First-principles data

## Nb2NS2 (P-3m1, No. 164)
optB86b-vdW results
formation energy per atom: -1.19 eV per atom

## Pt2Y (Fd-3m, No. 227)
r2SCAN+rVV10 results
formation energy per atom: -1.16 eV per atom

## SrSiN2 (P21/c)
r2SCAN+rVV10 results
formation energy per atom: -1.46 eV per atom

## BeThLaSi3 (Fmmm, No. 69)
r2SCAN+rVV10 results
formation energy per atom: -0.70 eV per atom

## NbLi3S4 (P-43m, No. 215)
DFT-r2SCAN results
formation energy per atom: -1.30 eV per atom

## AuTlTe2 (P4/mbm, No. 127)
r2SCAN+rVV10 results
formation energy per atom: -0.17 eV per atom

## Pt3Al5Si (Imm2)
DFT-r2SCAN results
formation energy per atom: -0.91 eV per atom

## CuPd2Rb3Te2 (Cm, No. 8), spin polarisation off
DFT-r2SCAN results
formation energy per atom: -0.64 eV per atom

## LiCl3 (Pnma, No. 62)
r2SCAN+rVV10 results
formation energy per atom: -1.10 eV per atom

## Zn3Se2Br2 (Pmc2_1, No. 26)
HSE06+D3 results
formation energy per atom: -0.89 eV per atom

## ThBiDyO2 (P4/nmm, No. 129)
DFT-r2SCAN results
formation energy per atom: -2.93 eV per atom

## MgS3 (Fdd2, No. 43)
DFT-r2SCAN results
formation energy per atom: -0.66 eV per atom

## Ru2Lu7Te2 (Imm2, No. 44)
r2SCAN+rVV10 results
formation energy per atom: -0.77 eV per atom

## CuRbO (Cmcm, No. 63)
r2SCAN+rVV10 results
formation energy per atom: -1.06 eV per atom

## Be3Rh (Pm-3n, No. 223)
DFT-r2SCAN results
formation energy per atom: -0.24 eV per atom

## ZnRb2F6 (Fm-3m, No. 225)
DFT-r2SCAN results
formation energy per atom: -2.26 eV per atom